DFT results

LiCaLaWO6 (Pc), (101) surface; DFT (r2SCAN); surface energy: 0.91 J/m²
(001) Al19Cu6S32 surface (P-42m); DFT (r2SCAN); surface energy: 0.47 J/m²